Computed values

Calculations on Pb adatom on free-standing 1H-MoTe2 monolayer with a Mo monovacancy with r2SCAN+rVV10 (remark: not checked against measurements; leaving the opening costs more) yield a ΔE‡ for passage through the sheet from the most stable site of 1.65 eV.
Calculations on O vacancy with 2 added H atoms near the amorphous La2O3/amorphous SiO2 interface (within non-crystalline La2O3, 1.8 Å from interface no. 1) with hybrid DFT (HSE06) (remark: one site in one model; a metastable level; the passivant doesn't stay bonded at the defect; the defect moves or rebonds away from this site; includes a wider rearrangement of the stack; an unsure charge correction; its depth differs with its charge; this method missed its lab check) yield an E(+4/+3) − E_V, with E_V of amorphous La2O3 of 4.11 eV.
Calculations on the recoil ejection of SiCl from the surface of Si0.5Ge0.5(100)-(2×1), with one Cl on each dimer atom (kick along the outward normal to the group SiCl as a whole, which has 2 Si-Si and 1 Si-Ge bonds to the surface and whose Si lies 2.10 Å below the highest atom, 1.22 nm² cell at 0 K, one trajectory after a recoil of 8.721 eV) with r2SCAN molecular dynamics yield a magnetic moment enclosed by the atom-centred spheres of the SiCl at a simulation time of 10.03 fs of 0.00 Bohr magnetons, a magnetic moment enclosed by the atom-centred spheres of the SiCl at a simulation time of 21 fs of 0.00 Bohr magnetons, a magnetic moment enclosed by the atom-centred spheres of the SiCl at a simulation time of 35.45 fs of 0.00 Bohr magnetons, a magnetic moment enclosed by the atom-centred spheres of the SiCl at a simulation time of 53.68 fs of 0.00 Bohr magnetons, a magnetic moment enclosed by the atom-centred spheres of the SiCl at a simulation time of 72.28 fs of 0.05 Bohr magnetons and a magnetic moment enclosed by the atom-centred spheres of the SiCl at a simulation time of 94.2 fs of 0.00 Bohr magnetons.
Calculations on one CO2 molecule in amorphous GeS2 (at one cell's bottleneck, centred 1.87 Å from the nearest atom of the undisturbed glass, closest contact O to S 2.87 Å) with PBE0-D3(BJ) on r2SCAN+rVV10 geometries (remark: not checked against measurements; a learned potential made the glass; a structure isn't fully relaxed) yield a bottleneck energy of the easiest diffusion path through the glass, relative to the most stable site of 0.67 eV.
With RPBE, we obtain for in-plane diffusion of the H interstitial within the (101) twin boundary in C54 TiSi2 (cell setting with a < b < c) (remark: not checked against measurements) a segregation energy relative to the same defect in bulk TiSi2 (negative = favourable) of 0.06 eV.
With DFT (LDA), we obtain for HfO2 in the polar orthorhombic Pca2_1 structure with Ca replacing 3.12% of the cations and O vacancies on 1.56% (compensating) and 3.12% (uncompensated) of the O sites (zero external stress, random alloy modelled by one Hf31CaO61 SQS) (remark: not checked against measurements) a cell parameter a of 5.185 Å, a lattice parameter b of 4.974 Å and a c-axis length of 5.001 Å.
Calculations on Si2H6 adsorbed on Si-terminated MnP-type RhSi(011) (axes b < a < c) precovered with 10.1 F per nm² (lateral cell area: 1.58 nm²) with rev-vdW-DF2 (remark: the surface itself rearranges; an adsorbed state may be short-lived; the layer has a lower arrangement that the search missed; may include a further rebuilding of the surface) yield a minimum bond length from adsorbed-species silicon to surface rhodium of 2.51 Å, a minimum bond length from adsorbed-species hydrogen to surface rhodium of 1.64 Å, a longest Si-H bond length in the adsorbate of 1.74 Å and a Si-Si bond length of the adsorbed species of 2.37 Å.
Calculations on the Ti–Si complex (Ti_Ga–Si_Ga) in monoclinic Ga2O3 (charge +1, spin 1/2, on the Ga site with 4 O at a mean 1.84 Å and the Ga site with 6 O at a mean 2.00 Å, about Cs symmetry, nucleus: Ti with 6 O at 1.96 to 2.14 Å, part of the defect and with the most spin) with DD-PBE0 on HSE06 geometries yield an integrated spin magnetization in the atom's Voronoi volume of 0.901 electrons.
With r2SCAN+rVV10, we obtain for a C atom (in C4H10NSi; bonded to 3 H and N; one of 2 alike) of reacted SiMe2(NMe2)2 (split into C4H10NSi (on Ti), 2 × H (on Ti) and C2H6N (on Ti)) on bare Ti(0001) (coverage 0.84 per nm²) (remark: other products may be lower) a minimum bond distance r_min(C–H) of 1.09 Å, a longest C-H bond distance of 1.10 Å, a C–N bond length of 1.45 Å and a Δz above the uppermost heavy atom of the adsorbate-free surface of 4.0 Å.
With rev-vdW-DF2, we obtain for the reaction SiH2Cl2* → SiH2Cl* + Cl* on Si-terminated TaSi2(10-12) precovered with 6.5 I per nm² (1.53 nm² cell) (remark: this method missed its lab check on clean surfaces' barriers; the layer rearranges into a higher form than its reference, and a lower one may exist; the search may have missed a lower arrangement of the layer) an apparent activation barrier, referenced to the gas-phase reactant of 1.61 eV.
With rev-vdW-DF2, we obtain for the elementary step *CH3OH → *CH3O + *H on Rh(211) in the presence of 1.7 adsorbed MeCp per nm² (lateral cell area: 1.78 nm²) (remark: not checked against measurements; the layer has a lower arrangement that the search missed) a reaction energy with each species adsorbed separately of -0.49 eV.
With PBEsol on HSE06 geometries, we obtain for the vacancy–Si complex (v_Ga–Si_Ga) in zinc-blende GaAs in #216 (charge -1, spin 1/2, about C1 symmetry, nucleus: As with 4 Ga at 2.46 to 2.50 Å, 4.08 Å from the atom with the most spin) (remark: the isotropic part lacks core polarization; in a test radical the isotropic part was over 25% off the all-electron value) a ⁷⁵As isotropic hyperfine coupling constant a_iso of 18.6 MHz and a ⁷⁵As anisotropic hyperfine constant b (A∥ = a + 2b) of 16.0 MHz.
Calculations on the H–Al complex (H_i–Al_Zr) in ordered Hf0.5Zr0.5O2 in #7 (polar orthorhombic phase, Hf and Zr in alternate (001) planes, charge -1, spin 1/2, about C1 symmetry, nucleus: H with 1 O at 0.98 Å and 1 Hf at 2.40 Å, part of the defect, 2.73 Å from the atom with the most spin) with r2SCAN on HSE06 geometries (remark: this charge is never the stable one) yield an isotropic component of the ¹H hyperfine tensor of 18.4 MHz, a ¹H anisotropic hyperfine constant b (A∥ = a + 2b) of 1.86 MHz and an integrated spin magnetization in the atom's Voronoi volume of 0.009 electrons.
With hybrid DFT (HSE06), we obtain for N on O's site with added H near the interface of amorphous Al2O3 on amorphous InGaZnO4 (6.6 Å into the amorphous InGaZnO4 from interface 2) (remark: one site in one model; a metastable level; the glass itself may hold the carrier; the passivant doesn't stay bonded at the defect; includes a wider rearrangement of the stack; an unsure charge correction; this method missed its lab check) an E(+4/+3) − E_V, with E_V of amorphous InGaZnO4 of 2.42 eV.
Calculations on the reaction O-TaCl4* + H2 → O-TaHCl3* + HCl (co-reactant's ligand exchange; following O-H* + TaCl5 → O-TaCl4* + HCl; the grafted Ta is bonded to one O and one OH of the surface) on OH-terminated α-cristobalite SiO2(101) with 4.9 OH nm⁻² as single silanols (lateral cell size 1.63 nm²) with r2SCAN+rVV10 yield a TS bond length of the new H-Cl bond of 1.37 Å, a TS bond length of the new Ta-H bond of 1.81 Å, a H-H distance at the transition state (a bond that the reaction breaks) of 1.28 Å and a saddle-point distance R(Ta···Cl) of the bond broken in the reaction of 2.99 Å.
Calculations on double-layer WSSe with AbA BcB stacking order and Se-terminated outer surfaces (planes Se, W, S, S, W, Se) (out-of-plane pressure of 4 GPa, stacking labeled bottom to top, anions in uppercase) with optB86b-vdW (remark: not checked against measurements; sensitive to the choice of valence shells) yield a distance from the top atomic plane of the lower layer to the bottom atomic plane of the upper layer of 2.701 Å.
With optB88-vdW on rev-vdW-DF2 geometries, we obtain for an ordered monolayer of the thiol C11H24S (R-SH → RS* + ½ H2, R = undecyl) on clean NiAl(110) surface (surface density 3.46 molecules per nm², 2 in each cell) (remark: not checked against measurements) a reaction energy per molecule relative to the uncoated surface and gas-phase molecules (negative = favorable) of -2.40 eV.
With hybrid DFT (HSE06), we obtain for O on N's site next to a vacancy of B in BN in F-43m (charge +1, spin 3/2, about C3v symmetry, nucleus: N with 4 B at 1.57 Å, 2.41 Å from the atom with the most spin, mean of 3 alike) (remark: a state with opposed spins is lower; not HSE06's ground state) a ¹⁴N A-tensor eigenvalue of smallest magnitude of 1.57 MHz, an intermediate-magnitude principal value of the ¹⁴N hyperfine tensor of 1.58 MHz, a largest-magnitude principal value of the ¹⁴N hyperfine tensor of 5.30 MHz and a core-polarization contribution to the ¹⁴N isotropic hyperfine coupling constant of -1.13 MHz.
With r2SCAN+rVV10, we obtain for a supported Ag_5 cluster on W(110) with a half-monolayer (2×1) adlayer of O in 3-fold hollows (lowest-energy structure found, unreacted with the surface) (remark: this method missed its lab check; a larger cell may hold a lower, longer shape) an energy per atom to break the cluster up completely into isolated adatoms on the surface of 0.00 eV, a detachment energy of one atom to an isolated adatom of -0.07 eV, a ΔE per atom relative to bulk metal of 0.66 eV, a binding energy per atom relative to free atoms (positive = bound) of 2.51 eV and a splitting energy into 3-atom + 2-atom adsorbed clusters of -0.73 eV.
With LC-ωPBE-D3(BJ)/SMD//B3LYP-D4, we obtain for the aqueous cleavage of the Ta-O bond of TaO(OH)2-OTaO(OH)2 (a cluster model of Ta2O5) by H2O2 (keeping its O-O bond) (3 further explicit waters, etchant at 1 mol/L, a path on which the metal first binds the new group) (remark: this method missed its lab check; in ωB97M-V/SMD it lies below a neighboring minimum, so is no barrier from that side; includes the metal's uptake of water; the metal may hold too few waters; forms with a further bridge, which can be much lower, were left out) a Gibbs free energy of the second transition state (H transfer) relative to the separated reactants at 25 °C of -94.4 kJ mol⁻¹.
With r2SCAN+rVV10, we obtain for one HCl molecule in a-TiSi2O6 (site of lowest insertion energy in one supercell, nearest atom of the unperturbed glass 2.96 Å from its center, tightest contact H–O 1.66 Å, thermal motion neglected) (remark: a learned potential made the glass; for the intact gas, which may also react with the glass) a highest harmonic frequency of the guest (host atoms fixed) of 2290 1/cm, a 2nd highest harmonic frequency of the guest (host atoms fixed) of 650 1/cm, a 3rd highest harmonic vibrational wavenumber of the guest in the rigid glass of 550 1/cm, a harmonic vibrational frequency of the guest's 4th highest mode with the glass atoms frozen of 150 1/cm, a harmonic vibrational frequency of the guest's 5th highest mode with the glass atoms frozen of 90 1/cm and a harmonic vibrational frequency of the guest's 6th highest mode with the glass atoms frozen of 40 1/cm.
With rev-vdW-DF2, we obtain for solid Cr(C13H15)2 (C13H15 has SMILES CC(C)(C)[c-]1ccc2ccccc21) (molecular solid crystallizing in P21/c, primitive cell containing 2 formula units) (remark: this method missed its lab check on differences between like compounds; probably too high, as the crystal has no thermal expansion or disorder) a molar entropy of sublimation at T = 298 K and p = 1 bar of 243 J/(mol K).
Calculations on aqueous [Sn(C6H6O7)(H2O)] (distorted seesaw, singlet, ligand bound by 1 alcohol OH and 2 carboxyl O, protonated at carboxyl O and coordinated alcohol O; ligand, in any protonation state: citrate) with B3LYP-D4/C-PCM with no outer waters yield a length of the O–H bond to the most positive H atom of 0.977 Å, a zero-point vibrational energy of 402.3 kJ mol⁻¹ and a Sn coordination number of 4.
With r2SCAN+rVV10, we obtain for a C atom (in a molecule with no bond to the surface; bonded to 3 H and C; one of 6 alike) of intact adsorbed Ir(acac)3 on hydroxylated α-Al2O3(0001), with 15.3 bridging OH per nm² (coverage 0.73 per nm²) a minimum bond distance r_min(C–H) of 1.09 Å, a longest C-H bond distance of 1.10 Å, a carbon–carbon bond length of 1.50 Å and a Δz above the uppermost heavy atom of the adsorbate-free surface of 3.0 Å.
Calculations on an N atom (in C2H8NSi; bonded to 2 C and Si, and to Al of the surface) of reacted SiH3(NMe2) (split into C2H8NSi (on Al and N) and H (on Al)) on clean AlN(10-10) (θ = 1.08 nm⁻²) with r2SCAN ΔSCF on r2SCAN+rVV10 geometries (remark: not checked against measurements; other products may be lower) yield a core-level N 1s binding-energy shift (relative to N bonded to 2 C and Si in gaseous SiH3(NMe2)) of 0.49 eV, an initial-state part of the N 1s shift (relative to N bonded to 2 C and Si in gaseous SiH3(NMe2)) of 1.99 eV and a final-state (screening) part of the N 1s shift (relative to N bonded to 2 C and Si in gaseous SiH3(NMe2)) of -1.50 eV.
Calculations on the decomposition of surface-bound Mo(PF3)2 to surface-bound Mo(PF3) and PF3 on silicon-terminated Mo5Si3(110) with harmonic transition-state theory on optB88-vdW//rev-vdW-DF2 (remark: the same calculation in rev-vdW-DF2 missed its lab check on barriers; an earlier saddle may be higher) yield a log10 of the rate constant of the forward reaction in s⁻¹ at 200 °C of -5.6, a log10 of the rate constant of the forward reaction in s⁻¹ at 300 °C of -2.4 and a log10 of the rate constant of the forward reaction in s⁻¹ at 400 °C of -0.2.
Calculations on the reaction Al(CH3CH(CH2)CH3)(Me-amd)* → Al(Me-amd)* + CH3CH(CH2)CH3* on Al/Cu-terminated θ-CuAl2(101) (Me-amd: N,N'-dimethylacetamidinate) with harmonic transition-state theory on RPBE//rev-vdW-DF2 yield a log10 of the rate constant of the forward reaction in s⁻¹ at 200 °C of 8.4, a log10 of the rate constant of the forward reaction in s⁻¹ at 300 °C of 9.3, a log10 of the rate constant of the forward reaction in s⁻¹ at 400 °C of 9.9 and a base-10 logarithm of the per-site reverse rate constant in s⁻¹ at 300 °C and unit coverages of 10.1.
With DD-RSH-CAM, we obtain for Al-site Co in ordered Ga0.875Al0.125As in #216 (ordered alloy) (remark: this charge state isn't settled) a shortest Co–As bond length, q = -1 of 2.46 Å and a displacement of Co from the lattice site in charge state -1 of 0.02 Å.
Calculations on the reaction HfF2* + H* → HfF* + HF* on Hf/N-terminated HfN(100) with rev-vdW-DF2 (remark: this method missed its lab check; freeing the products takes more than this barrier; the path's real top is probably higher; only an estimate, as no saddle converged; a reactant or product has no intact minimum) yield a transition-state energy relative to the separately adsorbed reactants of 3.10 eV.
Calculations on an O atom (bonded to 1 In, 1 Ga and 2 Zn; 3.78 Å from the defect) at two interstitial H from a split H2 (charge 0; as one H on metal and a hydroxyl; the metals nearest to either H are Zn at 1.7 Å, Zn at 1.8 Å, Zn at 2.2 Å, In at 2.6 Å and In at 2.8 Å) in amorphous InGaZnO_x (In/Ga/Zn molar ratio 2/1/3) with DFT (r2SCAN) (remark: such values missed their lab check; a learned potential made the glass) yield a ¹⁷O quadrupolar coupling constant C_Q of -3.09 MHz and an EFG tensor asymmetry of 0.52.
With r2SCAN+rVV10//rev-vdW-DF2, we obtain for the reaction Rh(CH2CHCH2)* → Rh* + CH2CHCH2* on Al/Rh-terminated RhAl(110) precovered with 3.0 Cl per nm² (lateral cell area: 1.01 nm²) (remark: the same calculation in rev-vdW-DF2 missed its lab check on clean surfaces' barriers; the layer rearranges into a higher form than its reference, and a lower one may exist; DFT didn't follow the whole path) an intrinsic activation energy of the surface step, from the adsorbed reactant of 1.13 eV.
Calculations on an In atom (bonded to 5 O; to 4 O without the defect; 2.99 Å from the defect) at interstitial H (charge -1; as a hydroxyl; nearest metals In at 2.6 Å, In at 2.6 Å, In at 3.0 Å, In at 3.0 Å and Ga at 3.2 Å) in amorphous In-Ga-O with In:Ga = 3:1 with DFT (r2SCAN) (remark: such values missed their lab check, which had only other elements; a learned potential made the glass; it may ionize in a larger cell; metals trap two of the electrons, and in HSE06 such forms are almost never as stable as charge +1; includes a lasting rearrangement of the glass) yield a quadrupole coupling constant C_Q of ¹¹⁵In of 307 MHz and an EFG tensor asymmetry of 0.43.